When P in place of Si at the interface of C49-TiSi2(010) on Si(001) (0.84×10¹⁴ per cm²) is calculated with DFT (r2SCAN) (remark: the contact is strongly strained; the reference site may not be converged; an idealized interface; this method failed its lab check), the segregation energy (from the interior of Si) is -1.60 eV and the segregation energy (from the interior of C49-TiSi2) is -1.02 eV.
We ran DFT (r2SCAN) on the interface between Hf₃La and HfO₂ (remark: a learned potential made the glass; this method failed a lab check: effective work function on HfO₂) and found that its effective work function is 3.355 eV.
We ran DFT (r2SCAN) on a Zr₂Si/GaN(0001̄) Schottky contact and found that its interface energy is -1.85 J/m².
When PtGa2 on CdSe(10-10) is calculated with DFT (r2SCAN), the interface energy is 0.59 J/m².
When P63/mmc AuSn(10-11) on Pm-3m RbCaF3(100) is calculated with r²SCAN+rVV10 with HSE06 band edges (remark: this method failed a lab check: a barrier's change between two metals on one substrate), the electron barrier is 3.91 eV and the hole barrier is 4.81 eV.
When a BaTiO₃(100) (P4mm)/CdS(101̄0) (P6₃mc) junction is calculated with r²SCAN+rVV10 with HSE06 band edges, the valence offset (film less substrate) is -1.44 eV and the conduction offset (film less substrate) is -0.35 eV.
When a Zn₂SnO₄(001) (Imma) [spinel (100)]/MnO(100) (Fm3̄m) junction is calculated with r²SCAN+rVV10 with HSE06 band edges, the valence offset (film less substrate) is -1.07 eV and the conduction offset (film less substrate) is -1.26 eV.
When the InGaN (In fraction 0.1875)–In₀.₁₈₇₅Al₀.₃₇₅Ga₀.₄₃₇₅N heterointerface, pseudomorphic on GaN(0001) is calculated with HSE06+SOC, the electron barrier from the first layer into the second is 0.469 eV, the calculated first layer's gap is 2.385 eV and the calculated second layer's gap is 3.201 eV.
When Ho(101̄0) (P6₃/mmc)/LaAlO₃(110) (Pm3̄m) is calculated with r²SCAN+rVV10, the shortest distance across is 2.22 Å and the interface dipole is 0.65 eV.
We ran r²SCAN+rVV10 on TiO(001) (C2/m)/ZnGeN₂(010) (Pna2₁) (remark: this method failed a lab check: work of separation) and found that its work of separation is 2.91 J/m².
When a CaWO₄(001) (I4₁/a)/Cs₂TeCl₆(100) (Fm3̄m) junction is calculated with r²SCAN+rVV10 with HSE06 band edges, the valence offset (film less substrate) is -1.95 eV and the conduction offset (film less substrate) is 0.44 eV.
When Pnma PtSi(011) on I4/mmm Bi2O2Te(112) is calculated with r²SCAN+rVV10 (remark: this method failed a lab check: work of separation), the work of separation is 1.64 J/m².
When monolayer arsenene on Sb(01-12) is calculated with r²SCAN+rVV10, the unrelaxed work of separation is 0.357 J/m², the work function of the contact is 4.207 eV and the change of vacuum level on adding the sheet is 0.086 eV.
We ran hybrid DFT (HSE06) on F interstitial at the PtSi(110)/Si₀.₅Ge₀.₅(111) interface (1.25×10¹⁴ atoms/cm²) (remark: another sort of site lies lower; a lone dopant may differ; an idealized interface; the same calculation in r2SCAN failed its lab check) and found that its energy relative to the main interface site (as an interstitial, in the interior of Si0.5Ge0.5) is 1.27 eV, its energy relative to the main interface site (as an interstitial, in the interface) is 0.00 eV and its energy relative to the main interface site (as an interstitial, in the interior of PtSi) is 2.79 eV.
When amorphous Ge0.6Ga0.4O1.8 on 4H-SiC is calculated with r²SCAN with hybrid band edges (remark: a learned potential made the glass; this method failed a lab check: barrier for electrons), the electron barrier is -0.292 eV.
When a La₄Ti₃O₁₂(011̄2) (R3̄)/Ga₂O₃(100) (C2/m) junction is calculated with r²SCAN+rVV10 with HSE06 band edges, the valence offset (film less substrate) is 0.54 eV and the conduction offset (film less substrate) is 0.87 eV.